{"compound": "trigonal KLaMg₇As₆", "space_group": "P312", "method": "r2SCAN", "formation enthalpy [eV/atom]": -0.92}
{"compound": "monoclinic ErS₂", "space_group": "P2₁/c", "method": "r2SCAN", "formation enthalpy [eV/atom]": -1.97}
{"compound": "tetragonal MnB₂O₄", "space_group": "I4̄", "method": "HSE06", "formation enthalpy [eV/atom]": -2.36}
{"compound": "monoclinic Sr₂FeRuO₆", "space_group": "C2/m", "method": "r2SCAN", "formation enthalpy [eV/atom]": -2.23}
{"compound": "LiYO2", "space_group": "P21/c", "method": "PBEsol", "formation enthalpy [eV/atom]": -2.99}
{"compound": "CsAgAu2Te2", "space_group": "C2/m", "method": "r2SCAN", "formation enthalpy [eV/atom]": -0.45}
{"compound": "hexagonal Ta₂W₂Co₃", "space_group": "P6/mmm", "method": "r2SCAN", "formation enthalpy [eV/atom]": -0.03}
{"compound": "Mn2Ge2P", "space_group": "P-4c2", "method": "PBE", "formation enthalpy [eV/atom]": -0.17}